Crystal, System, Theory, Remark, Mean bond length of NH2 bound to 1 cation (at the polarization's negative face) [Å], Mean Bader charge of NH2 bound to 1 cation (at the polarization's negative face) [e], Mean bond length of O bound to 2 cations (at the polarization's negative face) [Å], Mean Bader charge of O bound to 2 cations (at the polarization's negative face) [e], Mean bond length of O bound to 3 cations (at the polarization's negative face) [Å], Mean Bader charge of O bound to 3 cations (at the polarization's negative face) [e]
free-standing (011) slab of polar orthorhombic (Pca21) HfO₂ with 8 cation layers, "bulk P along [001], NH₃ surface density of 1 per 37 Å² on each of the two faces", r²SCAN+rVV10, not checked against measurements; it may have no barrier to the lower form; only metastable, 2.03, -0.58, 2.01, -1.26, 2.09, -1.30